Computed values

* ruthenium boride (Ru7B3) [P63mc], Cu at infinite dilution: DFT-r2SCAN solution energy of Cu relative to its pure element 0.35 eV, solution enthalpy ΔH_sol of Cu at the solid solubility limit 0.35 eV, volume change per Cu solute atom -1.9 Å3, ΔH_sol(saturation) − ΔH_sol(elemental reference) 0.00 eV
* Zr-Ta compound ZrTa [Fd-3m], spin-unpolarized: DFT-r2SCAN volume 21.1 Å³ per atom
* strontium gallium oxide (Sr3Ga2O6) [I4/mmm], Cu_Sr: the study of a defect (r2SCAN, against HSE06's band edges) defect formation energy (DFE) with E_F at the center of the band gap, under defect-favoring growth conditions 2.33 eV
* Y4AuO4(PO4)3 [P1]: DFT-r2SCAN E_form -2.74 eV/atom
* bismuth nickel molybdenum oxide (Bi16Ni7MoO48) [C2/m]: r2SCAN+U compression modulus 143 GPa
* Fe-Ag compound Fe4Ag [Fmmm]: DFT-r2SCAN volume 13.1 Å³ per atom
* strontium nickel bismuth antimonide (SrNi2BiSb) [P21/m]: DFT-r2SCAN magnetization M 0.00 Bohr magnetons per atom
* In2TeS2 [Cc]: r2SCAN+rVV10 modulus of elasticity in shear 14 GPa, Young's modulus 36 GPa
* hafnium copper silicide (Hf2CuSi4) [Cmcm], (131) slab: DFT-PBEsol surface energy 2.04 J m⁻²
* Ca7MnZr8B16O48 [R-3]: DFT-r2SCAN volume 11.2 Å³ per atom
* HfTaSe4 [C2/m]: vdW-DF-cx magnetization M 0.00 Bohr magnetons per atom
* titanium vanadium carbide (Ti5VC4) [C2/m], (001) slab: DFT-r2SCAN surface energy 2.33 J m⁻²
* IrIn8Bi8Sr7Ba8O48 [P1]: DFT-PBEsol (remark: the magnetic order is undecided) site magnetic moment (max.) 0.82 μB, spontaneous magnetization 0.02 T, abs((N_↑ − N_↓)/(N_↑ + N_↓)) at E_F 16 %, ferromagnetic stabilization energy relative to the lowest competing magnetic order 0.0 meV per magnetic atom
* calcium zinc arsenide (CaZn2As2) [P-3m1]: HSE06+D3 E_form -0.80 eV/atom
* titanium molybdenum germanide (TiMoGe) [Pnma], (112) slab: DFT-r2SCAN surface energy 2.13 J m⁻²
* AgLa3SiS7 [P63], (10-10) slab: DFT-r2SCAN surface energy 0.63 J m⁻²
* Co-Ni-Ru compound Co8Ni23Ru [P4/mmm]: DFT-r2SCAN (remark: the magnetic order is undecided) magnetization M 1.05 Bohr magnetons per atom
* calcium germanide (Ca5Ge3) [I4/mcm]: DFT-r2SCAN E_form -0.73 eV/atom
* Sc4C2S [Cmcm]: r2SCAN+rVV10 site magnetic moment (max.) 0.13 μB, spontaneous magnetization 0.00 T, abs((N_↑ − N_↓)/(N_↑ + N_↓)) at E_F 0.00 %, ferromagnetic stabilization energy relative to the lowest competing magnetic order -24 meV per magnetic atom
* Zr2SnO6 [C2/m], ion: O, by: vacancy, directions: 3: a search for hops corrected in HSE06 (with a learned potential, which alone relaxed some or all structures) (remark: here with no correction for the supercell's size) HSE06 migration energy for three-dimensional vacancy-mediated O diffusion 1.43 eV
* ordered Hg0.75Zn0.25S [I-42m]: r2SCAN+rVV10 hydrogenic donor ionization energy E_D 1.9 meV, donor Bohr radius 194.8 Å, static dielectric constant for point-charge screening 19.0
* Ga8FeSi7O28 [P1]: PBE0 (remark: the magnetic order is undecided) site magnetic moment (max.) 3.04 μB, spontaneous magnetization 0.09 T
* NaCuTe [P63/mmc]: the study of doping limits (r2SCAN, against HSE06's band edges) n-type pinning energy below the CBM 1.41 eV, p-type Fermi level limit above E_v -0.99 eV
* Mn-Ga compound Mn5Ga [Cmmm]: DFT-r2SCAN modulus of elasticity in shear 54 GPa, Young's modulus 134 GPa
* holmium silver telluride (HoAgTe2) [P-421m]: DFT-HSE06 (remark: 4f levels left out) theoretical electronic band gap 1.41 eV
* zirconium rhenium nitride (Zr4Re2N) [Fd-3m]: DFT-r2SCAN volume 17.1 Å³ per atom
* perovskite YLaO3: PBEsol, at the ground state's structure Ce(III) 5d level depth below E_C (est.) 0.55 eV
* indium selenide (In2Se5) [C2]: r2SCAN+rVV10 calculated density 5.26 g/cc, decomposition energy (negative if stable) 39 meV/atom, energy of cohesion 3.13 eV/atom
* calcium iron arsenide (CaFe2As2) [I4/mmm]: DFT-r2SCAN crystal elongation from the Wulff construction 1, flatness of the minimum-surface-energy crystal shape 1.568, area-averaged γ of the equilibrium crystal shape (ECS) 0.69 J m⁻², energy of formation for a particle 5 nanometres in size -0.471 eV/atom
* Sc3Sb2Te [Immm], interstitial Ga: r2SCAN+rVV10 E_bind (single Ga interstitial) -2.75 eV, relaxation volume Ω_rel of an interstitial gallium atom 22.3 Å3, change in total magnetic moment of the cell on adding one Ga atom 0.00 μB
* Ca3Al2Si3O12 [Ia-3d]: DFT-r2SCAN theoretical electronic band gap 5.88 eV
* Er-Cu-Ag compound ErCu4Ag [F-43m]: DFT-r2SCAN calculated density 10.07 g/cc, decomposition energy (negative if stable) -47 meV/atom, Fermi-level density of states 0.57 per eV per atom